With r2SCAN, we obtain for I substituting for Cl (site 2 of 3) in β-Y2NCl3 in C2/m (1 in 18) a substitutional energy of 1.53 eV.

Calculations on Bi substituting for Si in NiSi in Pmmn (1 in 16) with MACE-MPA-0 (machine-learned potential) (remark: doubtful) yield a substitutional energy of 3.10 eV.

With r2SCAN, we obtain for Zn3Cd3Se5Te in Cm a computed maximum bandgap in the neighbourhood of the Fermi energy of 1.209 eV and a computed HOMO-LUMO energy gap ΔEHL of 1.209 eV.

With r2SCAN, we obtain for a neutral Co antisite on the Ag site (CoAg) in Al2AgCo in Fm-3m (32-atom supercell, elemental reference states) a defect formation enthalpy ΔHf of -1.61 eV.

Calculations on Pd2Co5Fe in P3m1 with EAM (force field) yield a shear modulus (VRH average) of 55.46 GPa, a Young's modulus E in the Hill approximation of 150.2 GPa, an elastic stiffness c11 of 247.8 GPa, an elastic stiffness c12 of 153.3 GPa, an elastic stiffness c13 of 114.4 GPa and an elastic stiffness c33 of 288.1 GPa.

Calculations on an Ag2Cr2SbS6(010) slab in C2/m (10.7 Å thick) with TM yield a computed E_gap of 0.62 eV.

Calculations on the (110) surface of PdNiSb in F-43m (4.1 Å film) with LDA yield a work function φ of 4.96 eV.

With r2SCAN, we obtain for a (100) film of YIn6 (about 10 Å thick) a work function φ of 4.02 eV.

With HSE06+D3, we obtain for Pt3VS4Se4 in Pm a maximum local spin moment of 1.288 μB.

Calculations on NiPdLaSb2 in P4/nmm with BEEF-vdW yield a density of electronic states g(E) within roughly 0.2 eV on either side of the Fermi level of 0.425 states/eV per atom.

With PBEsol, we obtain for LaLuS3 in Pnma a ΔHf of -2.17 eV/atom.

Calculations on Cr2WTiN2 in P4mm with PBEsol yield a B0 of 318 GPa.

With GAM, we obtain for vanadium on the Pd site in MoSi2-type PdTi2 in I4/mmm (1/9 substitution) a density of electronic states g(E) within roughly 0.4 eV on either side of the Fermi level of 0.925 states/eV per atom, an electron spin polarization in an energy window around EF of -8.82 %, a net μ_spin per cell of 3.366 μB and a maximum local spin moment of 1.987 μB.

Calculations on InPd12Sc3 in P4/mmm with r2SCAN+SOC (remark: doubtful: it includes the strain energy of another functional's geometry) yield a ΔHf of -0.78 eV/atom.

With HSE06, we obtain for Bi2SnAs2S7 in Cm (remark: doubtful: it includes the strain energy of another functional's geometry) an energy of mixing ΔE_mix (reference states: SnBi4S7 and SnAs4S7, both in space group Cm) of 5.564 meV/atom.

With PBEsol, we obtain for a two-dimensional (2D) nanosheet of CoMn2O6 (remark: doubtful) a valence band maximum below the vacuum level of 7.48 eV.

Calculations on Pb on the Ga site (PbGa) (6-fold site) in Ga3K in F222 (1/18 substitution) with MS2 yield a computed HOMO-LUMO energy gap ΔEHL of 0.000 eV.

Calculations on a Ni2PdPt(11-20) slab in R-3m (6.6 Å thick) with PBEsol yield a surface energy γ of 2.15 J/m^2.

Calculations on a GaMg2Ge(010) slab in P2_1/m (7.9 Å thick) with LDA yield a density of electronic states g(E) within roughly 0.2 eV on either side of the Fermi level of 0.433 states/eV per atom.

Calculations on the (100) surface of TaMo2B2 in P4/mbm (6.1 Å film) with PBEsol yield a work function φ of 4.52 eV.

Calculations on Hf on the Ta site (HfTa) in Mo2WTa2Si3 in C2/c (1/8 substitution) with r2SCAN yield an a of 11.02 Å, a lattice parameter b of 9.698 Å, a c lattice constant of 5.036 Å, an average nearest-neighbor distance at the 15-coordinate dopant site of 2.941 Å and an atomic volume change ΔΩ/Ω0 of 0.646 %.

Calculations on a neutral Sn self-interstitial (Sn_i) in SnCuSb in P3m1 (27-atom supercell, elemental reference states) with optB88-vdW (remark: doubtful: it includes the strain energy of another functional's geometry) yield a defect formation enthalpy ΔHf of -0.15 eV.

Calculations on an Al2Ga3P4Sb(010) slab in Imm2 (7.9 Å thick) with HISS yield a computed Eg^dir of 1.821 eV.

Calculations on a V2TiN(100) slab in P4/nmm (6.0 Å thick) with HSE06 yield a computed E_gap of 0.00 eV.

With PBEsol, we obtain for a CoIr(10-11) slab in R-3m (6.8 Å thick) a computed E_gap of 0.00 eV.

With LDA, we obtain for Rh2ZnPdBi8 in I4/mmm (remark: doubtful) a density of electronic states g(E) within roughly 0.4 eV on either side of the Fermi level of 0.379 states/eV per atom.

With r2SCAN, we obtain for Si on the C site (SiC) in antiperovskite SnCo3C (1/7 substitution) (remark: doubtful) a substitutional energy of 1.29 eV.

Calculations on Pt2Cu in R-3m with r2SCAN yield a mean atomic volume of 14.2 A^3/atom.

With r2SCAN, we obtain for Bi substituting for As in rock-salt InAs in Fm-3m (1 in 16) (remark: doubtful) a density of electronic states g(E) within roughly 0.4 eV on either side of the Fermi level of 0.522 states/eV per atom.

With r2SCAN, we obtain for a Ti2Sr3O6(101) slab in I4/mmm (3.8 Å thick) a density of electronic states g(E) within roughly 0.2 eV on either side of the Fermi level of 1.143 states/eV per atom.

Calculations on Fe2Ba3O8 in R-3m with r2SCAN yield an electron spin polarization in an energy window around EF of 99.37 % and a maximum local spin moment of 2.380 μB.

Calculations on Ta16Cu2Au2Al3Ga in I422 with PBEsol yield a computed E_gap of 0.00 eV.